* TaCl5* + SiH3* → TaCl4* + SiH3Cl* step on the (10-12) surface of TaSi2 with Si termination: optB88-vdW//rev-vdW-DF2 (remark: the same calculation in rev-vdW-DF2 missed its lab check; the barrier may be far too high, as the path may not begin at the reactant's lowest pose; further bonds break past the saddle) activation barrier from reactants adsorbed at infinite separation 0.96 eV
* conversion of adsorbed Sc(C2H5)Br2 and adsorbed hydrogen into adsorbed ScBr2 and adsorbed C2H6 on Al/Sc-terminated Al3Sc(111): RPBE//rev-vdW-DF2 (remark: the saddle is only one stage's, and another may be higher; DFT didn't follow the whole path) activation barrier from reactants adsorbed at infinite separation 0.65 eV
* cyclo[C(C(CH)(CH2))CH(O)CHC(C)CHCH](ads) + O(ads) → cyclo[C(C(C)(CH2))CH(O)CHC(C)CHCH](ads) + OH(ads) on Ru(0001): r2SCAN+rVV10//rev-vdW-DF2 (remark: the same calculation in rev-vdW-DF2 missed its lab check) activation barrier from reactants adsorbed at infinite separation 1.62 eV
* the reaction MoO(OH)Br2* + H* → MoOBr2* + H2O* on Mo(111): rev-vdW-DF2 (remark: this method missed its lab check; the barrier may be far too high, as the path may not begin at the reactant's lowest pose; only an estimate, as no saddle converged; further bonds break past the saddle) activation barrier from reactants adsorbed at infinite separation 1.21 eV
* the reaction cyclo[C(O)CCHCH2CCHCHCH2]* + O* → cyclo[C(O)CCHCHCCHCHCH2]* + OH* on Rh(211): r2SCAN+rVV10//rev-vdW-DF2 (remark: the same calculation in rev-vdW-DF2 missed its lab check; the slab's lower magnetic state isn't used) activation barrier from reactants adsorbed at infinite separation 1.23 eV
* cyclo[CH(O)CHCHCHCHCHCHCH](ads) + O(ads) → cyclo[C(O)CHCHCHCHCHCHCH](ads) + OH(ads) on Cu(111): rev-vdW-DF2 (remark: this method missed its lab check) activation barrier from reactants adsorbed at infinite separation 0.98 eV
* surface step Ni(CH2CHCH2)* + H* → Ni* + CH3CHCH2* on the Ni/Si-terminated NiSi(111) surface: optB88-vdW//rev-vdW-DF2 (remark: the same calculation in rev-vdW-DF2 missed its lab check; the saddle is only one stage's, and another may be higher; DFT didn't follow the whole path) activation barrier from reactants adsorbed at infinite separation 1.33 eV
* conversion of adsorbed Ti(NH)Br and adsorbed hydrogen into adsorbed Ti(NH) and adsorbed HBr on N/Ti-terminated TiN(100): RPBE//rev-vdW-DF2 (remark: freeing the products takes more than this barrier; only an estimate, as no saddle converged; a reactant or product has no intact minimum) activation barrier from reactants adsorbed at infinite separation 2.62 eV
* the reaction Ta(CH3)3Cl2* + Al(CH3)3* → Al(CH3)3Cl* + Ta(CH3)3Cl* on Al-terminated Al3Ta(110): RPBE//rev-vdW-DF2 (remark: an adsorbed state has a lower form, perhaps behind a barrier; DFT didn't follow the whole path) activation barrier from reactants adsorbed at infinite separation 0.84 eV
* reaction Rh(acac)2* + H* → Rh(acac)* + Hacac* on Si-terminated MnP-type RhSi(011) (axes b < a < c), Hacac: acetylacetone (enol), acac: acetylacetonate: optB88-vdW//rev-vdW-DF2 (remark: the same calculation in rev-vdW-DF2 missed its lab check) activation barrier from reactants adsorbed at infinite separation 1.38 eV
* reaction ZrCl4* + Si* → ZrCl3* + SiCl* on Si-terminated ZrSi2(021) (axes c < a < b): rev-vdW-DF2 (remark: this method missed its lab check) activation barrier from reactants adsorbed at infinite separation 0.65 eV
* CHCHCHCHC* + O* → CCHCHCHC* + OH* on Ir(211): RPBE//rev-vdW-DF2 (remark: the barrier may be far too high, as the path may not begin at the reactant's lowest pose) activation barrier from reactants adsorbed at infinite separation 1.54 eV
* the reaction Co(CH2CHCH2)* + H* → Co* + CH3CHCH2* on Co(0001): optB88-vdW//rev-vdW-DF2 (remark: the same calculation in rev-vdW-DF2 missed its lab check) activation barrier from reactants adsorbed at infinite separation 1.11 eV
* surface reaction Ta(NH2)Cl3(ads) + H(ads) → Ta(NH2)Cl2(ads) + HCl(ads) on N-terminated ε-TaN(10-11): optB88-vdW//rev-vdW-DF2 (remark: the same calculation in rev-vdW-DF2 missed its lab check; the saddle is mainly another motion than the bond's breaking; a reactant or product has no intact minimum) activation barrier from reactants adsorbed at infinite separation 3.07 eV
* the reaction CoCl2* + H* → CoCl* + HCl* on Co/Si-terminated CoSi2(110): r2SCAN+rVV10//rev-vdW-DF2 (remark: the same calculation in rev-vdW-DF2 missed its lab check) activation barrier from reactants adsorbed at infinite separation 1.67 eV
* H2O* + I* → HI* + OH* on Ni(111): optB88-vdW//rev-vdW-DF2 (remark: the same calculation in rev-vdW-DF2 missed its lab check) activation barrier from reactants adsorbed at infinite separation 1.81 eV